DFT results

mBEEF gives the (010) Y₃Si surface in Pnma, No. 62 (d_slab = 13.6 Å) a work function of 3.06 eV.